Calculated properties

[transition-state theory on optB88-vdW//r2SCAN+rVV10] clean (110) facet of W, tricarbonyl(cycloheptatriene)molybdenum adsorbed on a full inhibitor layer of aniline (bound by aniline → C6H6N* + ½ H2; 2.7 per nm²), less one molecule per cell,, surface cell area 1.48 nm², p = 10 Pa (remark: not checked against measurements; with estimated vibrations): base-10 logarithm of the equilibrium fractional coverage of the intact adsorbate at 250 °C, without reactions = -4.1
[transition-state theory on r2SCAN+rVV10] amorphous HfO2 with 6.7 OH per nm², tris(methylcyclopentadienyl)yttrium adsorbed on a full inhibitor layer of (dimethylamino)trimethylsilane (bound by SiMe3(NMe2) + H* → SiC3H9* + C2H7N; 2.5 per nm²), 1.19 nm² cell, gas at 10 Pa (remark: not checked against measurements; one patch of a glass that a learned potential made; with estimated vibrations): base-10 logarithm of the equilibrium fractional coverage of the intact adsorbate at 250 °C, without reactions = -6.6
[transition-state theory on optB88-vdW//r2SCAN+rVV10] bare Ru(0001), tricarbonyl(trimethylenemethane)ruthenium adsorbed on a full inhibitor layer of 1-hexene (bound by BuCHCH2 → C6H11* + ½ H2; 4.4 per nm²), less one molecule per cell,, 1.57 nm² cell, gas at 10 Pa (remark: not checked against measurements; it binds more strongly between the inhibitors; rates may be too high at low temperature; with estimated vibrations): base-10 logarithm of the equilibrium fractional coverage of the intact adsorbate at 250 °C, without reactions = -3.7
[transition-state theory on r2SCAN+rVV10] clean (111) facet of Cu, tricarbonyl(trimethylenemethane)ruthenium adsorbed on a full inhibitor layer of butanoic acid (bound by nPrCOOH → C4H7O2* + ½ H2; 6.1 per nm²), surface cell area 1.48 nm², p = 10 Pa (remark: not checked against measurements; with estimated vibrations): base-10 logarithm of the equilibrium fractional coverage of the intact adsorbate at 250 °C, without reactions = -10.6
[transition-state theory on optB88-vdW//r2SCAN+rVV10] bare TiN(100), MoCl5 adsorbed on a full inhibitor layer of iodoethane (bound by EtI → C2H5* + I*; 1.7 per nm²), 1.78 nm² cell, gas at 10 Pa (remark: not checked against measurements; its electronic state is in doubt; the inhibitors move aside, over an unknown barrier; with estimated vibrations): base-10 logarithm of the equilibrium fractional coverage of the intact adsorbate at 400 °C, without reactions = 0.0
[transition-state theory on optB88-vdW//r2SCAN+rVV10] amorphous SiO₂ surface bearing 4.1 OH groups per nm², (cyclopentadienyl)tris(dimethylamido)hafnium adsorbed on a full inhibitor layer of octylphosphonic acid (bound by OctPO3H2 + OH* → PC8H18O3* + H2O; 4.1 per nm²), surface cell area 1.45 nm², p = 10 Pa (remark: not checked against measurements; one patch of a glass that a learned potential made; the slab has a lower form; with estimated vibrations): base-10 logarithm of the equilibrium fractional coverage of the intact adsorbate at 250 °C, without reactions = -6.8